Computed values

harmonic transition-state theory on rev-vdW-DF2 gives the breakup of surface-bound HCOOH into adsorbed HCO and OH fragments on the (321) face of molybdenum already carrying 2.7 CH2CHCH2 per square nanometer (lateral cell area: 1.11 nm²) (remark: this method missed its lab check on clean surfaces' barriers; any barrier to entering the layer is left out) a log10 of the reaction probability per collision from the gas (300 °C, if the layer doesn't block it) of 0.0.
harmonic transition-state theory on optB88-vdW//rev-vdW-DF2 predicts that the reaction Ir(C2H4)2(acac)* → Ir(CH3C(O)CC(CH3)O)(C2H4)2* + H* on Ir(111) precovered with 11.2 Al per nm² (1.61 nm² cell, acac: acetylacetonate) (remark: the same calculation in rev-vdW-DF2 missed its lab check on clean surfaces' barriers; the barrier may be too high, as the path starts above the reactants' lowest state; the surface itself rearranges; the search may have missed a lower arrangement of the layer; may be too fast, as any rise to the separated fragments isn't counted) has a log10 of the reaction probability per collision from the gas (300 °C) of 0.0.
harmonic transition-state theory on RPBE//rev-vdW-DF2 predicts that the reaction Rh(acac)(cod)* → Rh(CH3C(O)CHC(CH2)O)(cod)* + H* on Rh(211) precovered with 7.9 O per nm² (1.78 nm² cell, acac: acetylacetonate, cod: 1,5-cyclooctadiene) (remark: may be too fast, as any rise to the separated fragments isn't counted) has a log10 of the reaction probability per collision from the gas (300 °C, if the layer doesn't block it) of -24.4.
harmonic transition-state theory on r2SCAN+rVV10//rev-vdW-DF2 predicts that the reaction RuOF4* → RuOF3* + F* on Ru(0001) precovered with 13.8 Al per nm² (1.02 nm² cell) (remark: the same calculation in rev-vdW-DF2 missed its lab check on clean surfaces' barriers; may be too fast, as any rise to the separated fragments isn't counted; further bonds break past the saddle) has a log10 of the reaction probability per collision from the gas (300 °C) of 0.0.